HSE06-D3(BJ)//r²SCAN+rVV10 run on amorphous SiO2 with a surface OH concentration of 4.1 × 10¹⁴ cm⁻², etch step (*O)2Si(OH)2 + H2O(g) → (*O)Si(OH)3 + *OH (H2O breaking the Si-O back bond, with a neighbouring group of the surface as the proton's relay; once the site has reacted with 1 H2O), at the silicon atom originally bound to oxygen at 1.61, 1.63, 1.63 and 1.63 Å, with the 1.63 Å bond being cleaved, 1.45 nm² slab model (remark: r2SCAN+rVV10 missed its lab check on barriers; one patch of a glass that a learned potential made; one site of one small amorphous model; the surface is metastable, as it has a lower form) finished: Ea (from the adsorbed state) = 1.97 eV, saddle-point energy relative to the separated-reactant asymptote = 1.27 eV, reverse activation energy = 1.53 eV
r2SCAN run on Ag at the Σ13 symmetric tilt grain boundary of bcc Mo with boundary plane (510) and tilt axis [001], replacing molybdenum 1.3 Å from the grain-boundary plane, one solute atom for every 0.76 nm² (remark: this method missed its lab check) finished: energy change on moving the solute from a substitutional site in bulk Mo to the segregation site = -0.63 eV
optB88-vdW//r²SCAN+rVV10 run on clean (111) facet of Cu, (cyclopentadienyl)tris(dimethylamido)hafnium adsorbed on a full inhibitor layer of methanethiol (bound by MeSH → CH3S* + ½ H2; 6.1 per nm²), surface cell area 1.48 nm² (remark: not checked against measurements) finished: molecular ΔE_ads (negative for binding) = -0.93 eV
RPBE on rescaled r²SCAN geometries (VASP) run on Ru (Fm-3m), Hf on Ru's site at the intrinsic stacking fault on (111), relative to its site in the bulk (remark: not checked against measurements) finished: E_site at d = 1.1 Å from the fault center (hexagonal layer) = 0.448 eV, E_site at d = 3.2 Å from the fault center (cubic layer) = 0.087 eV, E_site at d = 5.4 Å from the fault center (cubic layer) = -0.081 eV
transition-state theory on HSE06-D3(BJ)//r²SCAN+rVV10 run on amorphous Ta2O5 with 4.7×10¹⁴ OH/cm², tricarbonyl(trimethylenemethane)ruthenium adsorbed on a full inhibitor layer of acetic acid (bound by AcOH + OH* → C2H3O2* + H2O; 3.9 per nm²), surface cell area 1.27 nm², p = 10 Pa (remark: not checked against measurements; one patch of a glass that a learned potential made; the slab has a lower form; with estimated vibrations) finished: log10 of the equilibrium fractional coverage by the intact molecule at 250 °C, ignoring reactions = -5.9
r²SCAN with semicore states run on low-density amorphous structure of InGaZnO4 at 5.24 grams per cubic centimetre, O atom (bonded to 2 Ga and 1 Zn at 1.84 to 1.89 Å), pristine structure from quench run 4 (remark: such values missed their lab check; a learned potential made the glass) finished: ¹⁷O quadrupolar coupling constant C_Q = 5.07 MHz
BEEF-vdW on rev-vdW-DF2 geometries run on clean W(110) single-crystal surface, ordered monolayer of the thiol C11H24S (R-SH → RS* + ½ H2, R = undecyl) (remark: not checked against measurements; a small difference, which magnifies errors) finished: ΔE per added molecule (3.54 → 4.04 molecules/nm², ΔE < 0 favorable) = -1.9 eV, ΔE per added molecule (4.04 → 4.72 molecules/nm², ΔE < 0 favorable) = -2.6 eV
HSE06 run on substitutional Y on the W site in freestanding 2H-WS2 monolayer (remark: such values missed their lab check) finished: (1+/0) CTL above the VBM = -0.04 eV, (1+/0) CTL below the CBM = 2.40 eV, ε(+1/0) vs. vacuum = -6.16 eV, (0/1−) CTL above the VBM = 0.98 eV, (0/1−) CTL below the CBM = 1.38 eV, ε(0/-1) vs. vacuum = -5.13 eV
ωB97M-V/C-PCM//B3LYP-D4 run on F⁻ attack on a Si(GeH3)(OH)2-GeH3 cluster representing SiGe with Si–Ge bond rupture in aqueous medium, 3 extra explicit H2O, [etchant] = 1 M, associative pathway (remark: this method missed its lab check) finished: Gibbs free energy change from the separated reactants to the product complex at 25 °C = -73.5 kJ/mol
r²SCAN-D4/SMD//B3LYP-D4 with no outer waters run on reaction of [Cr(H2O)6]³⁺ with C2H2N3⁻ in water to give [Cr(C2H3N3)(OH)(H2O)4]²⁺ and H2O, ligand, in any protonation state: 1,2,4-triazole (remark: the same calculation in ωB97M-V/SMD missed its lab check; the method's mean absolute error on like measurements is 8.8 log units) finished: log10 of the association constant at 25 °C = 22.6
HSE06 ΔSCF on r²SCAN+rVV10 geometries run on Si(111), with one H on each top Si atom, O atom (in H2O4Ru; bonded to H and Ru, and to Si of the surface; one of 2 alike) of reacted RuO4 (split into Ru (on Si), 2 × OH (with H from the slab, on Si) and 2 × O (on Si)), coverage 0.87 per nm² (remark: not checked against measurements; other products may be lower) finished: O 1s binding energy shift relative to O bonded to Ru in gas-phase RuO4 = -1.98 eV
HSE06 (partly with r²SCAN force constants) + T-matrix and Boltzmann transport run on beta-silicon nitride (#176), Li at an interstitial site (Li_i), charge state +1, free-carrier scattering neglected, defect concentration 1 × 10²⁰ cm⁻³, directionally averaged (remark: the same calculation in r2SCAN missed its lab check on dopants that give free carriers; the defect's scattering is probably a little low; this method makes the pure crystal's conductivity far too high; rough, as an atom is too loosely held to be harmonic) finished: lattice thermal conductivity κL at 200 K = 294 W/(m K), lattice thermal conductivity κL at 400 K = 122 W/(m K), lattice thermal conductivity κL at 600 K = 75.0 W/(m K)
B2GP-PLYP-D3(BJ)//ωB97X-D3(BJ) run on gas-phase dissociation CH2SiMe3 → SiMe3 + CH2, parent molecule: trimethylsilylmethyl radical (remark: not checked against measurements) finished: bond dissociation energy (BDE) at 0 K = 4.30 eV
PBEsol ΔSCF on r²SCAN+rVV10 geometries run on HfO2(-111) (monoclinic, clean surface), Hf atom (in C6H18HfN3; bonded to 3 N, and to 3 O of the surface) of the adsorbed product of the step Hf(NMe2)4 → Hf(NMe2)3* + NMe2*, areal coverage of 0.76 per square nanometer (remark: not checked against measurements; the product may have lower forms; less sure for a transition metal in a compound) finished: BE(Hf 4f7/2) − BE(Hf 4f7/2, Hf bonded to 4 N in gaseous Hf(NMe2)4) = 0.91 eV
r²SCAN+rVV10 with HSE06 band edges run on GeAsSe (#52), Co at an interstitial site (Co_i) (remark: a lower state may be missing; a further charge may be stable) finished: maximum stable charge state, q_max = 2 e, lowest value of q among the stable charge states = -1 e
LAK on r²SCAN geometries run on amorphous oxide with a metal composition of In:Ga:Zn = 1:3:2, Zn atom (neighbours O at 1.90, 1.94, 2.02, 2.30 and 2.39 Å; nearest metal In at 2.80 Å; 2.41 Å from the defect) at an O vacancy (charge +2; the missing O was bonded to 1 In, 1 Ga and 1 Zn; nearest metals In at 2.4 Å, Zn at 2.4 Å, Ga at 3.2 Å, Ga at 3.3 Å and In at 3.4 Å) (remark: such values missed their lab check; a learned potential made the glass; includes a lasting rearrangement of the glass) finished: C_Q(⁶⁷Zn) = 43.9 MHz, EFG asymmetry parameter η = 0.65